Computed values

Formula; Symmetry; Case; Functional; Remark; Result
GeO5Sc2; C2/c, #15; -2% [010] uniaxial strain; DFT (r2SCAN); -; "strain energy 3.031 meV atom⁻¹; uniaxial stress σ (positive in tension) -3.801 GPa"
CaInSSe; R3m, #160; -; hybrid DFT (HSE06); doubtful: it includes the strain energy of another functional's geometry; heat of formation -1.2 eV per atom
CsI6MnSc; P312, #149; +3% (0001) biaxial strain; DFT (PBEsol); -; average volume per atom 46 Å^3/atom
Na2Se5; C2/m, #12; +2.25% [001]/[010] shear strain; GW (G₀W₀@HSE06); -; "onset of the high-absorption region (α ≥ 10/μm) 2.209 eV; reflectance at 589 nm 34.80 %; index of refraction n for 589 nm light 3.851; extinction coefficient at 589 nm 0.305; index of refraction n for 193 nm light 1.483; extinction coefficient at 193 nm 1.522"
InAl2C; P63/mmc; at 4 GPa; OFR2; -; density of states within about 0.2 eV of the Fermi energy 0.130 states/eV per atom
C10H10Ru; Pnma; -; r2SCAN+D3(BJ); -; orientationally averaged effective hole mass (harmonic average) 4.554 mₑ
C30H32N2O2; P-1; -; DD-RSH-CAM; -; calculated direct band gap 2.381 eV
InSbZn; R3m, #160; -; DFT (PBEsol); -; calculated band gap E_g 0.0 eV
NiSe2; P63mc, #186; -; rVV10; -; "C33 59.40 GPa; C44 4.61 GPa; Hill-averaged Poisson ratio 0.364"
FeZn6; Fm-3m, #225; magnetic ordering: ferromagnetic; DFT (r2SCAN); -; "lattice parameter along the a axis 7.396 Å; crystal density 7.356 g/cm3; mean nearest-neighbour (NN) spacing 2.615 Å"
Fe3Ta2Zr; P4/mmm, #123; spin polarisation off; r2SCAN+SOC; -; density of states within about 0.4 eV of the Fermi energy 1.029 states/eV per atom
MgTiRh4Zn2; P4/mmm; -; DFT (r2SCAN); -; heat of formation -0.7 eV per atom